gaseous AgC10H17N2 in the saturated vapor over solid Ag4(C10H17N2)4 (C10H17N2 has SMILES CC1(C)CC2CC(C)(C)[N-]C2=N1), molecular crystal, space group Fddd, 2 formula units per primitive cell, an ordered model of a disordered crystal
functional: r²SCAN-D4//rev-vdW-DF2
remark: the same calculation in rev-vdW-DF2 missed its lab check on differences between like compounds; melting and decomposition are ignored; this method overstates metal-organics' vapor pressures, on average over tenfold
mole fraction at the temperature giving a vapor pressure of 1 Torr: 8.7e-15

gaseous ZnC19H37N3 in the saturated vapor over solid Zn2(C17H32N3)2(Et)2 (C17H32N3 has SMILES CCN(CC)C(=NC1CCCCC1)[N-]C1CCCCC1), molecular crystal, space group P-1
functional: r²SCAN+rVV10//rev-vdW-DF2
remark: the same calculation in rev-vdW-DF2 missed its lab check on differences between like compounds; melting and decomposition are ignored; a very soft mode may overstate the entropy and pressure
mole fraction at the temperature giving a vapor pressure of 1 Torr: 1

gaseous Yb2(C5H5)4(NH2)2 in the saturated vapor over solid Yb2(C5H5)4(NH2)2, molecular crystal, space group I222
functional: r²SCAN-D4//rev-vdW-DF2
remark: the same calculation in rev-vdW-DF2 missed its lab check on differences between like compounds; melting and decomposition are ignored; this method overstates metal-organics' vapor pressures, on average over tenfold
mole fraction at the temperature giving a vapor pressure of 1 Torr: 1

gaseous Zn2(S2CNEt2)4 in the saturated vapor over solid Zn2(S2CNEt2)4, crystal of discrete molecules packed in P21/c, 2 f.u. in the primitive cell
functional: rev-vdW-DF2
remark: this method missed its lab check on differences between like compounds; melting and decomposition are ignored; this method overstates metal-organics' vapor pressures, on average over tenfold; this functional's sublimation energies depend on the pseudopotentials
mole fraction at the temperature giving a vapor pressure of 1 Torr: 1.9e-06

gaseous HgI2 in the saturated vapor over solid HgI2, layered structure, space group P42/nmc, 2 formula units per primitive cell
functional: PBE0-D4//rev-vdW-DF2
remark: the same calculation in rev-vdW-DF2 missed its lab check on differences between like compounds; melting and decomposition are ignored; the volume may be wrong, to judge by measurements
mole fraction at the temperature giving a vapor pressure of 1 Torr: 1

gaseous AlC4Cl2H10N in the saturated vapor over solid Al2(NHtBu)2Cl4, molecular crystal, sp. gr. P21/c, Z(primitive) = 2, assumed isotypic with the Ga analogue
functional: PBE0-D4//rev-vdW-DF2
remark: the same calculation in rev-vdW-DF2 missed its lab check on differences between like compounds; melting and decomposition are ignored; this method overstates metal-organics' vapor pressures, on average over tenfold; a very soft mode may overstate the entropy and pressure
mole fraction at the temperature giving a vapor pressure of 1 Torr: 3e-14